When 1 B_Mg + 1 Li_Mg in 16-formula-unit rock-salt MgO (minimum-energy configuration among those sampled, fully optimized, Cm symmetry, a ≤ b ≤ c in pseudocubic notation) is calculated with PBEsol on r2SCAN+rVV10 geometries (remark: this method missed its lab check), the optical dielectric constant ε_opt (E ∥ a) is 3.15, the relative permittivity at optical frequencies for E ∥ b is 3.15 and the ε_∞ (E ∥ c) is 3.16.
When an Y–P defect pair (Y_Hf–P_Si) in zircon-type hafnium silicate (charge 0, atom: O with 1 P at 1.53 Å, 1 Hf at 2.21 Å and 1 Y at 2.43 Å, 1.5 Å from the defect) is calculated with HSE06 ΔSCF on r2SCAN geometries (remark: such values missed their lab check), the E_B(O 1s) − E_B(O 1s, perfect crystal) is 0.92 eV.
When a freestanding [0001]-oriented nanowire, 0.79 nm in diameter, of titanium (#194) (longitudinal transport at 300 K, 13 atoms per period) is calculated with PBEsol on rescaled r2SCAN geometries (remark: not checked against measurements; partly reconstructed from the ideal cut; a lower magnetic state may have been missed), the ballistic conductance G_b is 2.80 G₀, the G_ballistic/A is 0.457 ×10¹⁵ S/m², the (G_bal/A)/(G_bal/A)_bulk is 0.619, the conductivity relative to bulk at the same constant relaxation time is 0.395 and the percentage of ballistic conductance carried by majority-spin electrons is 62 %.
When the etch step (*N)SiF3 + HF(g) + HF(g) → *NH + HF(g) + SiF4(g) (HF breaking the last Si-N back bond, with a second HF as the proton's relay; once the site has reacted with 2 HF; the site also has a dative bond to *NH2) on amorphous Si3N4 with NH2 and NH surface densities of 4.3 and 4.3 nm⁻² (initial d(Si–F) = 1.61, 1.61 and 1.63 Å, d(Si–N) = 1.73 and 2.15 Å at the reacting Si, 1.73 Å bond cleaved, 1.16 nm² supercell) is calculated with r2SCAN+rVV10 (remark: not checked against measurements; one patch of a glass that a learned potential made; one site of one small amorphous model; the surface is metastable, as it has a lower form), the E_coads (both molecules before reaction, negative when bound) is -1.49 eV.
When the reaction Zr* + F* + CH3COOH(g) → Zr(CH3COO)* + HF(g) at a top Zr atom (originally bonded to 6 F) on beta-ZrF4 (100) (cell area 1.54 nm²) is calculated with RPBE//r2SCAN+rVV10 (remark: not checked against measurements), the reaction energy of ligand uptake is 0.21 eV.
When substitutional Si on the Hf site in hafnium diboride (#191) (rich limits from the elemental reference phases or the onset of spontaneous vacancy formation, neglecting secondary compound phases) is calculated with r2SCAN (remark: not checked against measurements; may not be converged with the cell's size), the dissolution energy of Si from bulk Si (Hf-rich) is 6.59 eV and the dissolution energy of Si from bulk Si (B-rich) is 3.38 eV.
When an S atom (bonded to 2 H, and to Hf of the surface; donating an H bond to O) of intact adsorbed H2S on surface-fluorinated monoclinic HfO2(001) bearing 7.6 bridging fluorine atoms per square nanometer (surface coverage 0.95 nm⁻²) is calculated with PBEsol ΔSCF on r2SCAN+rVV10 geometries (remark: not checked against measurements; one of several forms of this termination; the surface is metastable, as it has a lower form), the shift in S 2p3/2 core ionisation energy relative to sulfur attached to 2 H in H2S gas is -0.43 eV.
We ran rev-vdW-DF2 on the band of the Al-O stretch of OH bonded to two Al and Hf (mixed with the C-C stretch of CH3 bonded to C; one mode per cell) at the reacting site after the step O-H* + Hf(MeCp)2Me(OMe) → O-Hf(MeCp)2(OMe)* + CH4 on hydroxylated α-Al2O3(0001) slab bearing 15.3 bridging OH per square nanometer of surface (simulation cell of 1.4 nm²) (remark: the product may have lower forms) and found that its avg. bond length (stretching bonds) is 1.865 Å.
When Be on Si's site next to N on C's site in 4H-SiC (P63mc) (4H polytype, charge -1, on the Si site with 4 C at 1.89 to 1.90 Å and the C site with 4 Si at 1.88 to 1.90 Å) is calculated with r2SCAN (remark: such values missed their lab check; the frozen core may make Si's shifts 10 to 20% too large), the initial-state chemical shift of the Si 2p binding energy with respect to the defect-free host, averaged over 3 atoms located 2.3 Å from the center of the defect is 0.13 eV, the initial-state chemical shift of the Si 2p binding energy with respect to the defect-free host, averaged over 6 atoms located 3.2 Å from the center of the defect is -0.59 eV and the initial-state chemical shift of the Si 2p binding energy with respect to the defect-free host, averaged over 3 atoms located 3.9 Å from the center of the defect is -0.58 eV.
When gaseous RuH(cymene)(CH3) (cymene: p-cymene) is calculated with ωB97X-D3(BJ), the electric dipole magnitude is 3.32 D.
When the etch step (*Si)2(*SiH)SnH + H(g) → (*Si)2SnH2 + *SiH• (H• breaking the Sn-Si dimer bond, from the Sn side; Sn in place of the reacting Si atom) on dimerized Si(100)-(2×1) with one terminal Si-H bond per dimer atom (in-plane cell area of 1.18 nm²) is calculated with r2SCAN+rVV10 (remark: its k-points omit Γ, so the gap may be too wide), the pre-reaction highest occupied energy level of the slab with respect to vacuum is -5.16 eV and the lowest unoccupied level of the slab relative to the vacuum level before reaction is -3.50 eV.
When Li at an interstitial site in tantalum nitride (#187) is calculated with r2SCAN (remark: not checked against measurements; a structure wasn't relaxed in its final electronic state), the heat of solution of Li from bulk lithium is 3.18 eV.
When the reaction O(g) → O(surface) on clean InP(110) surface after uptake of 4.1 O atoms/nm² (cell area 1.47 nm²) is calculated with rev-vdW-DF2//r2SCAN+rVV10 (remark: r2SCAN+rVV10 missed its lab check on metals; a rebuilt layer, which a real surface needn't reach), the mean ΔE_rxn from zero up to this coverage is -6.05 eV.
When gaseous W(CO)5(PMe3) (name: pentacarbonyl(trimethylphosphine)tungsten) is calculated with G0W0@ωB97X-D3(BJ)//ωB97X-D3(BJ) (remark: not checked against measurements), the BE of occupied level 13 (levels counted from the highest, degeneracies grouped) is 15.3 eV, the BE of occupied level 14 (levels counted from the highest, degeneracies grouped) is 15.5 eV, the BE of occupied level 15 (levels counted from the highest, degeneracies grouped) is 15.8 eV, the BE of occupied level 16 (levels counted from the highest, degeneracies grouped) is 16.2 eV, the BE of occupied level 17 (levels counted from the highest, degeneracies grouped) is 18.2 eV and the BE of occupied level 18 (levels counted from the highest, degeneracies grouped) is 18.4 eV.
We ran PBEsol on r2SCAN geometries on an extra Co atom in amorphous As2Se3 (charge +2, Fermi level at mid-gap, mean over cells' lowest sites) (remark: not checked against measurements; a learned potential made the glass; the guest binds to a flaw of the glass in some cells) and found that its incorporation energy with respect to bulk Co is 0.92 eV and its solution energy with a gas-phase Co atom as reference is -4.90 eV.
When CO on Al/Co-terminated CoAl(110) with 6.6 preadsorbed O atoms/nm² (A = 0.91 nm²) is calculated with RPBE//rev-vdW-DF2 (remark: the same calculation in rev-vdW-DF2 missed its lab check on clean surfaces; the program warned about an electronic state), the ΔE_ads (negative for stable adsorption) is -1.86 eV and the change in adsorbate binding energy from the clean surface (positive = weakened, negative = strengthened) is 0.04 eV.
We ran LAK with a full core hole on r2SCAN geometries on an O atom (of a hydroxyl; neighbours In at 2.16 Å (which has 6 O), In at 2.22 Å (5 O), In at 2.46 Å (6 O); H at 0.970 Å; 0.97 Å from the defect) at interstitial H (charge +1; as a hydroxyl; nearest metals In at 2.5 Å, In at 2.6 Å, In at 2.6 Å, In at 2.8 Å and In at 3.1 Å) in amorphous mixed oxide of indium, gallium and zinc in the atomic proportions 10:1:1 (broadening of 1 eV, energy axis shifted so the ZnO peak matches experiment) (remark: not checked against measurements; a learned potential made the glass; includes a lasting rearrangement of the glass) and found that its O K-edge XAS peak cross-section (1st of 3 peaks) is 1.51 Mb, its cross section at the 2nd of 3 maxima in the O K-edge NEXAFS is 0.84 Mb and its absolute height of the 3rd of 3 oxygen K-edge absorption peaks is 0.81 Mb.
We ran DD-PBE0 on HSE06 geometries on a vacancy–Al defect pair (V_O–Al_Si) in zircon (ZrSiO4) (charge +2, spin 1/2, about C1 symmetry, nucleus: Al with 4 O at 1.69 to 1.85 Å, part of the defect, 2.83 Å from the atom with the most spin) (remark: the isotropic part lacks core polarization) and found that its ²⁷Al isotropic hyperfine coupling constant is 0.02 MHz and its ²⁷Al dipolar hyperfine coupling b (A_∥ = a_iso + 2b) is 0.77 MHz.
When out-diffusion of N at the γ-TiAl(110) surface terminated by Al (indices of the four-atom cell, 1.5 N atoms/nm², from its most stable site 2.15 to 5 Å deep to that up to 2.15 Å deep) is calculated with BEEF-vdW on rescaled rev-vdW-DF2 geometries (remark: not checked against measurements), the energy barrier for the entire pathway, neglecting zero-point vibrational energy is 2.14 eV.
We ran RPBE//rev-vdW-DF2 on the reaction Ir(hfac)(CO)2* → Ir(hfac)(CO)* + CO* on Ir(111) precovered with 4.3 C2H5 per nm² (1.61 nm² cell, hfac: hexafluoroacetylacetonate) (remark: the reactant is unbound in this method, so this means little) and found that its activation energy (E_a) relative to the adsorbed reactant state is 0.29 eV.
When the first transition state (TS1) along the pathway by which HF breaks the Nb–O bond of NbO(OH)2-ONbO(OH)2 (a cluster representing Nb2O5) in water (3 further explicit waters, etchant at 1 mol/L, a path on which the metal first binds the new group; at this point: Nb-F forms and H transfer) is calculated with B3LYP-D4/C-PCM, the Nb-O bond distance (bond to the leaving group) is 1.876 Å, the abs(ν_imag) is 145 1/cm, the length of the forming Nb–F bond is 2.753 Å and the angle between the incoming and leaving groups at the reaction center is 75 °.
We ran r2SCAN on a Ga atom (bonded to 5 O at 1.87 to 1.98 Å) in amorphous mixed oxide of indium, gallium and zinc in the atomic proportions 2:1:3 (pristine, quenched model 3) (remark: such values missed their lab check; a learned potential made the glass) and found that its gallium-71 quadrupolar coupling C_Q is 11.1 MHz and its EFG tensor asymmetry is 0.78.
We ran r2SCAN on an O atom (bonded to 3 In and 1 Zn; 3.35 Å from the defect) at an O vacancy (charge 0; the missing O was bonded to 3 In; nearest metals In at 1.7 Å, In at 2.1 Å, In at 3.4 Å, In at 3.6 Å and In at 3.8 Å) in amorphous In-Zn oxide (In:Zn = 2:1) (remark: such values missed their lab check; a learned potential made the glass; it may ionize in a larger cell) and found that its NQCC C_Q for ¹⁷O is -1.98 MHz and its EFG tensor asymmetry is 0.84.
We ran detailed balance with unit sticking on rev-vdW-DF2 on CpHf(N(CH3)2)3 on Hf/N-terminated HfN(100) (remark: this method missed its lab check on binding energies; some starts fell apart, so it may be short-lived) and found that its log10 of the thermal desorption rate constant k_des in s⁻¹ at 200 °C is -1.4, its log10 of the thermal desorption rate constant k_des in s⁻¹ at 300 °C is 2.7 and its log10 of the thermal desorption rate constant k_des in s⁻¹ at 400 °C is 5.6.
When the aqueous conversion of [Hg(NO3)(OH)(H2O)2] (distorted seesaw, singlet, ligand bound by 1 O) to [Hg(NO3)(OH)] (linear, singlet, ligand bound by 1 O) (balanced by liquid water; ligand, in any protonation state: nitrate) is calculated with PBE0-D3(BJ)/SMD//B3LYP-D4 with no outer waters (remark: not checked against measurements), the ΔG° at 25 °C is -15.4 kJ/mol.
We ran DD-r2SCAN on a S–S defect pair (S_O–S_O) in alpha-quartz silica (most favourable atomic arrangement for each defect charge) (remark: its two charges lie on unlike sites or axes; not checked against measurements) and found that its (1+/0) donor level above the valence band is 3.85 eV, its shift per unit pressure of the (+1/0) defect level measured from the valence band edge, E_T − E_V is 69 meV/GPa and its ∂(E_CBM − ε(+1/0))/∂P is 60 meV/GPa.
We ran r2SCAN+rVV10 on the band of the rock of NH2 bonded to Al (mixed with the Al-N stretch of NH2 bonded to Al; 2 modes per cell) at the reacting site after the step N-H* + MoO2Cl2 → N-MoO2Cl* + HCl on AlN(10-10) passivated with one NH2 group on every outermost Al and one H atom on every outermost N (simulation cell of 0.9 nm²) (remark: the product may have lower forms) and found that its lowest harmonic frequency in the band is 756 1/cm and its harmonic wavenumber of the highest mode in the band is 767 1/cm.
When a (110) superlattice of rock-salt MgO and ZnO (2 and 1 cation planes in turn, stress-free, space group Immm, pseudocubic axes a ≤ b, single domain at 0 K and fixed strain) is calculated with r2SCAN+rVV10 with PBEsol's Born charges and ε∞ (remark: not checked against measurements; r2SCAN+rVV10 misses the rise in permittivity seen in real (Be,Mg)O films), the mean zero-frequency dielectric permittivity ε(0) is 12.6, the static k value (out of plane) is 12.2, the static k-value in the a direction is 12.7, the static permittivity in the b direction is 12.7 and the static relative permittivity along the c axis is 12.4.
When Al on Hf's site next to F on O's site in HfZrO4 (Pc) (polar orthorhombic phase, Hf and Zr in alternate (001) planes, charge -1, spin 1/2, on the O site with 2 Hf and 1 Zr at a mean 2.11 Å, about C1 symmetry, nucleus: Zr with 7 O at 2.07 to 2.26 Å, 3.52 Å from the atom with the most spin) is calculated with PBEsol on HSE06 geometries, the N↑ − N↓ in the atom's Voronoi cell is 0.036 electrons.
When atomic O adsorbed on Si-terminated Mo3Si(110) precovered with 11.1 C per nm² (1.35 nm² cell) is calculated with optB88-vdW//rev-vdW-DF2 (remark: the same calculation in rev-vdW-DF2 missed its lab check on clean surfaces; the surface itself rearranges; the layer rearranges into a lower form than its reference; may include a further rebuilding of the surface), the formation energy relative to H2O(g) and H2(g) is -1.00 eV and the change in adsorbate binding energy from the clean surface (positive = weakened, negative = strengthened) is -0.24 eV.
We ran r2SCAN on Cl at an interstitial site in silicon carbodiimide nitride (#41) (remark: the spin is unsure; a lower state may be missing) and found that its unpaired electron count at charge -3 is 0.0.
When an O atom (bonded to 3 In and 1 Zn; 2.76 Å from the defect) at interstitial H (charge +1; as a hydroxyl; nearest metals Zn at 2.2 Å, Zn at 2.5 Å, In at 2.6 Å, In at 2.6 Å and In at 2.8 Å) in amorphous InZnO_x (In/Zn = 1/2) is calculated with r2SCAN (remark: not checked against measurements; a learned potential made the glass; without the cell's charged background, about 0.2 eV higher per unit of positive charge; with the core hole its sign may differ), the O 1s binding energy shift in the initial-state approximation, relative to the O mean in the pristine film is -0.08 eV and the initial-state ΔBE(O 1s) vs. the same atom without the defect is 0.10 eV.